Calculated properties

Q: What does linear response in PBEsol give for ZrIrPtCu in Pmmm?
A: The electron-phonon coupling constant is 0.10.

Q: What does DFT (r2SCAN) give for Cu2ZnSnSe4 in I-42m?
A: The mass per unit volume is 5.63 g cm⁻³, the energy relative to the most stable decomposition products is 8 meV atom⁻¹, the cohesive energy is 3.30 eV atom⁻¹ and the density of states at the Fermi level is 0.00 per eV per atom.
Measurements on it find a density of 5.675 g/cm³ (stannite, 300 K, X-ray).